Calculated properties

compound  symmetry  theory  result
tetragonal Ba2CoGe2O7  P-42_1m  r²SCAN+U  modulus of the cobalt nuclear quadrupole coupling e²Qq/h 53.8 MHz; highest-frequency Co NQR line 11.5 MHz; principal EFG component V_zz at the Ge site 8.74 ×10²¹ V/m²; (V_xx − V_yy)/V_zz at the Ge site 0.73; modulus of the germanium nuclear quadrupole coupling e²Qq/h 41.4 MHz; highest-frequency Ge NQR line 6.60 MHz
monoclinic C3H6BiN9O  P2_1/c  r²SCAN+rVV10  modulus of the oxygen nuclear quadrupole coupling e²Qq/h 10.2 MHz; highest-frequency O NQR line 3.05 MHz
tetragonal SrNi4Ga8  I4/mmm  r²SCAN  modulus of the nickel nuclear quadrupole coupling e²Qq/h 10.5 MHz; highest-frequency Ni NQR line 5.36 MHz
tetragonal Ta2ReBe2  P4/mbm  r²SCAN  modulus of the rhenium nuclear quadrupole coupling e²Qq/h 1251 MHz; highest-frequency Re NQR line 375 MHz; principal EFG component V_zz at the Be site 0.20 ×10²¹ V/m²; (V_xx − V_yy)/V_zz at the Be site 0.06; modulus of the beryllium nuclear quadrupole coupling e²Qq/h 0.255 MHz; highest-frequency Be NQR line 0.127 MHz
CsRb2OCl  Amm2  r²SCAN+rVV10  modulus of the oxygen nuclear quadrupole coupling e²Qq/h 0.892 MHz; highest-frequency O NQR line 0.265 MHz
hexagonal SrNb6Sn6  P6/mmm  r²SCAN  modulus of the niobium nuclear quadrupole coupling e²Qq/h 82.1 MHz; highest-frequency Nb NQR line 12.8 MHz
ZnMnO(AsO4)  Pnma  r²SCAN+U  modulus of the manganese nuclear quadrupole coupling e²Qq/h 13.7 MHz; highest-frequency Mn NQR line 3.64 MHz; principal EFG component V_zz at the As site -2.77 ×10²¹ V/m²; (V_xx − V_yy)/V_zz at the As site 0.70; modulus of the arsenic nuclear quadrupole coupling e²Qq/h 20.8 MHz; highest-frequency As NQR line 11.2 MHz
monoclinic Cs2MnP2Se6  P2_1/c  r²SCAN+rVV10  modulus of the manganese nuclear quadrupole coupling e²Qq/h 8.17 MHz; highest-frequency Mn NQR line 2.34 MHz; principal EFG component V_zz at the P site -0.80 ×10²¹ V/m²; (V_xx − V_yy)/V_zz at the P site 0.22
La3Mg2Al  P4/mmm  r²SCAN  modulus of the aluminum nuclear quadrupole coupling e²Qq/h 5.24 MHz; highest-frequency Al NQR line 1.57 MHz
AmHf(BO3)2  R-3c  r²SCAN  modulus of the boron nuclear quadrupole coupling e²Qq/h 2.66 MHz; highest-frequency B NQR line 1.33 MHz; principal EFG component V_zz at the O site -5.44 ×10²¹ V/m²; (V_xx − V_yy)/V_zz at the O site 0.99; modulus of the oxygen nuclear quadrupole coupling e²Qq/h 3.37 MHz; highest-frequency O NQR line 0.893 MHz
monoclinic Ti2Pt3Cu2  C2/m  r²SCAN  modulus of the copper nuclear quadrupole coupling e²Qq/h 13.7 MHz; highest-frequency Cu NQR line 7.08 MHz
Cs2Zn3ScF12  R-3m  r²SCAN  modulus of the zinc nuclear quadrupole coupling e²Qq/h 10.7 MHz; highest-frequency Zn NQR line 3.20 MHz; principal EFG component V_zz at the Sc site 1.11 ×10²¹ V/m²; (V_xx − V_yy)/V_zz at the Sc site 0.00; modulus of the scandium nuclear quadrupole coupling e²Qq/h 5.88 MHz; highest-frequency Sc NQR line 1.26 MHz
La2Ir3ZnAs4  P-4m2  r²SCAN  modulus of the zinc nuclear quadrupole coupling e²Qq/h 4.36 MHz; highest-frequency Zn NQR line 1.31 MHz
triclinic ZnVO3  P-1  r²SCAN+U  modulus of the vanadium nuclear quadrupole coupling e²Qq/h 5.67 MHz; highest-frequency V NQR line 1.20 MHz
monoclinic MgMnO(PO4)  Cc  r²SCAN+U  modulus of the manganese nuclear quadrupole coupling e²Qq/h 21.7 MHz; highest-frequency Mn NQR line 6.14 MHz; principal EFG component V_zz at the P site 1.36 ×10²¹ V/m²; (V_xx − V_yy)/V_zz at the P site 0.26
tetragonal ScMgHf2N  P4/mmm  r²SCAN  modulus of the magnesium nuclear quadrupole coupling e²Qq/h 0.421 MHz; highest-frequency Mg NQR line 0.126 MHz; principal EFG component V_zz at the Hf site -38.8 ×10²¹ V/m²; (V_xx − V_yy)/V_zz at the Hf site 0.34; modulus of the hafnium nuclear quadrupole coupling e²Qq/h 3158 MHz; highest-frequency Hf NQR line 669 MHz
orthorhombic Cs2RbScBr6  Pmmn  r²SCAN+rVV10  modulus of the rubidium nuclear quadrupole coupling e²Qq/h 5.87 MHz; highest-frequency Rb NQR line 3.37 MHz; principal EFG component V_zz at the Sc site -0.067 ×10²¹ V/m²; (V_xx − V_yy)/V_zz at the Sc site 0.97; modulus of the scandium nuclear quadrupole coupling e²Qq/h 0.357 MHz; highest-frequency Sc NQR line 0.069 MHz
tetragonal GaAl  I4_1/amd  r²SCAN  modulus of the aluminum nuclear quadrupole coupling e²Qq/h 0.585 MHz; highest-frequency Al NQR line 0.176 MHz
rhombohedral LaCo  R-3m  r²SCAN+rVV10  modulus of the cobalt nuclear quadrupole coupling e²Qq/h 45.9 MHz; highest-frequency Co NQR line 9.84 MHz
triclinic ZnVP2O7  P-1  r²SCAN+U  modulus of the vanadium nuclear quadrupole coupling e²Qq/h 5.32 MHz; highest-frequency V NQR line 1.07 MHz
SrGe2VO7  C2  r²SCAN+U  modulus of the germanium nuclear quadrupole coupling e²Qq/h 45.6 MHz; highest-frequency Ge NQR line 7.51 MHz; principal EFG component V_zz at the V site 1.44 ×10²¹ V/m²; (V_xx − V_yy)/V_zz at the V site 0.46; modulus of the vanadium nuclear quadrupole coupling e²Qq/h 1.80 MHz; highest-frequency V NQR line 0.378 MHz
C8H12Br2N5ORe  P-1  r²SCAN+rVV10  modulus of the oxygen nuclear quadrupole coupling e²Qq/h 8.34 MHz; highest-frequency O NQR line 2.50 MHz
Ta2MnRh9  P4/mmm  r²SCAN  modulus of the manganese nuclear quadrupole coupling e²Qq/h 2.24 MHz; highest-frequency Mn NQR line 0.672 MHz
hexagonal MgNi3In2  P6/mmm  r²SCAN  modulus of the nickel nuclear quadrupole coupling e²Qq/h 10.5 MHz; highest-frequency Ni NQR line 5.46 MHz; principal EFG component V_zz at the In site -18.6 ×10²¹ V/m²; (V_xx − V_yy)/V_zz at the In site 0.00; modulus of the indium nuclear quadrupole coupling e²Qq/h 346 MHz; highest-frequency In NQR line 57.7 MHz